When Rb2YHfO3N in Cmce is calculated with r2SCAN+rVV10, the bulk modulus is 100 GPa. When MnO2 in Pbcn is calculated with r2SCAN+U, the bulk modulus is 229 GPa. In the lab, MnO2 (phase not stated) shows a bulk modulus of 340 GPa (polycrystal, adiabatic, Birch-Murnaghan fit, initial density 4.31 g/cm3, shock-wave Hugoniot). We ran r2SCAN+rVV10 on Nb3I7 in Cmce and found that its bulk modulus is 17 GPa. When Ti9SbS16 in P-3m1 is calculated with r²SCAN, the bulk modulus is 57 GPa. When LaBiMgTiO6 in R3 is calculated with r²SCAN, the bulk modulus is 115 GPa. When Ce2Os3Si in R-3m is calculated with r²SCAN, the bulk modulus is 191 GPa. We ran r²SCAN on AcSn3 in P63/mmc and found that its bulk modulus is 51 GPa. When Sc15VReRu8Pt7 in R3m is calculated with GGA-PBEsol, the bulk modulus is 165 GPa. When Th3SbN3 in C2/m is calculated with r²SCAN, the bulk modulus is 112 GPa. When Hf5PdGe2 in Cmcm is calculated with r²SCAN, the bulk modulus is 139 GPa. We ran r2SCAN+rVV10 on CsRbSiTe3 in P-1 and found that its bulk modulus is 13 GPa. When LiGa2SbSe2 in P63mc is calculated with r2SCAN+rVV10, the bulk modulus is 45 GPa. When Co3Cu4 in I4/mmm is calculated with r²SCAN, the bulk modulus is 180 GPa. When Pb2ThO4 in I4/mmm is calculated with r2SCAN+U, the bulk modulus is 40 GPa. When Cs3Pd6In2Sn4 in P-3m1 is calculated with r2SCAN+rVV10, the bulk modulus is 12 GPa. We ran r2SCAN+rVV10 on BC18O2F15 in P-1 and found that its bulk modulus is 13 GPa.